Compound; System; Theory; Result
AlN:Ca,Sn (25 and 25 cat%, respectively), layered hexagonal structure with the layers fixed flat; fully relaxed, single Al24Ca12Sn12N48 SQS; r2SCAN+rVV10; "effective coordination of Al atoms 4.1; average bond length of Al 1.971 Å; effective coordination of Ca atoms 4.7; average bond length of Ca 2.305 Å; effective coordination of Sn atoms 4.4; average bond length of Sn 2.112 Å"
In+Gd co-substituted AlN in the zinc blende structure (cation site fractions: In 16.7%, Gd 16.7%); fully relaxed, single Al32In8Gd8N48 SQS; r2SCAN+rVV10; "effective coordination of Al atoms 4.0; average bond length of Al 1.914 Å; effective coordination of Gd atoms 4.0; average bond length of Gd 2.244 Å; effective coordination of In atoms 4.0; average bond length of In 2.148 Å"
antipolar o-Hf0.5Zr0.5O2 (Pbca) with 12.5% Al cation substitution compensated by 3.12% vacancies on the O sublattice; 0% biaxial strain relative to the polar phase's (001) plane, lowest-energy orientation for this phase, one Hf14Zr14Al4O62 SQS cell; r2SCAN+rVV10; "effective coordination of Al atoms 5.2; average bond length of Al 1.935 Å; effective coordination of Hf atoms 6.5; average bond length of Hf 2.119 Å; effective coordination of Zr atoms 6.7; average bond length of Zr 2.145 Å"
layered hexagonal (held flat) AlN with Sr on 4.17% of the cation sites and Zr on 4.17% of the cation sites; stress-free, one quasi-random Al44Sr2Zr2N48 cell; r2SCAN+rVV10; "effective coordination of Al atoms 4.5; average bond length of Al 1.952 Å; effective coordination of Sr atoms 5.0; average bond length of Sr 2.306 Å; effective coordination of Zr atoms 4.8; average bond length of Zr 2.105 Å"
Ca+Hf co-substituted Al0.75Sc0.25N in the zinc blende structure (cation site fractions: Ca 8.33%, Hf 8.33%); fully relaxed, single Al28Sc12Hf4Ca4N48 SQS; r2SCAN+rVV10; "effective coordination of Al atoms 4.0; average bond length of Al 1.920 Å; effective coordination of Sc atoms 3.9; average bond length of Sc 2.070 Å; effective coordination of Ca atoms 4.0; average bond length of Ca 2.277 Å"
zinc blende AlN with Sr on 4.17% of the cation sites and Ti on 4.17% of the cation sites; stress-free, one quasi-random Al44Sr2Ti2N48 cell; r2SCAN+rVV10; "effective coordination of Al atoms 4.0; average bond length of Al 1.898 Å; effective coordination of Ti atoms 3.9; average bond length of Ti 1.923 Å; effective coordination of Sr atoms 4.0; average bond length of Sr 2.317 Å"
AlN:Ca,Zr (8.33 and 8.33 cat%, respectively), layered hexagonal structure with the layers fixed flat; wz (0001) in-plane lattice, ε∥ = -3%, 1 SQS, Al40Ca4Zr4N48; r2SCAN+rVV10; "effective coordination of Al atoms 3.4; average bond length of Al 1.797 Å; effective coordination of Ca atoms 3.9; average bond length of Ca 2.160 Å; effective coordination of Zr atoms 3.9; average bond length of Zr 2.025 Å"